First-principles data

At the r2SCAN with semicore states level, an O atom (bonded to 1 In, 1 Ga and 1 Zn at 1.89 to 2.09 Å) in a-InGaZnO$_4$ at a low density of 4.75 g/cm³ (quenched sample no. 6, free of defects) (remark: such values missed their lab check; a learned potential made the glass) shows a NQCC C_Q for ¹⁷O of 4.14 MHz. At the r2SCAN+rVV10 level, a surface O atom (bonded to Si, and to Ta of the adsorbate; 0.1 Å above the adsorbate-free surface's top heavy atom) beside the adsorbed product of the step O-Ta(NMe2)4* + H2O → O-Ta(NMe2)3(OH)* + HNMe2 (earlier: Ta(NMe2)5 binds at O-H and loses NMe2 as HNMe2) on α-cristobalite SiO2(101) with 4.9 single silanols per nm² (coverage 0.61 per nm²) (remark: the product may have lower forms) shows an interatomic distance between bonded O and Si atoms of 1.60 Å and a length of the O-Ta bond to the adsorbed species of 1.96 Å.